compound; case; theory; remark; result
porous carbon-doped oxide (SiCOH) with a methyl-to-silicon ratio of 2:3 (Si₂₇C₁₈O₄₅H₅₄ supercell); reaction Si-CH3 + HF → Si-F + CH4 of one molecule with one Si-CH3 bond, for one representative 1.84 Å Si–C bond, attacked Si coordinated by 3 O and 1 C, leaving C by 3 H and 1 Si, at 111°, 111° and 111° to the breaking bond; r2SCAN+rVV10; the glass is a bond-switching model; "change in zero-point energy on forming the prereaction complex from the gas-phase molecule and the empty glass 0.09 eV; change in zero-point energy from the isolated gas molecule and empty glass to the transition state -0.01 eV; ZPE correction to the reaction energy (relative to the free gas and the empty glass, by-product removed to the gas phase) 0.05 eV"
organosilicate glass (SiCOH) with CH2 as a quarter of its bridges (modelled as Si32C16O48H32); reaction Si-C + HCl → Si-Cl + H-C of one molecule with one Si-C bond, at one 1.86 Å bond picked as typical, with the attacked Si bonded to 2 O and 2 C, and the leaving C to 2 H and 2 Si at angles of 107°, 110° and 115° to the bond; r2SCAN+rVV10; the glass is a bond-switching model; "change in zero-point energy on forming the prereaction complex from the gas-phase molecule and the empty glass 0.07 eV; ZPE correction to the reaction energy (from the gas-phase molecule and pristine glass) 0.17 eV"
Si₂N₂O with an amorphous structure; reaction Si-O + HCl → Si-Cl + H-O of one molecule with one Si-O bond, at one Si–O–Si bridge of 120° chosen for a low-energy transition state and product, scissile bond 1.63 Å, 3 O and 1 N around the attacked Si, 2 Si around the leaving O; r2SCAN+rVV10; a learned potential made the glass; change in zero-point energy on forming the prereaction complex from the gas-phase molecule and the empty glass 0.06 eV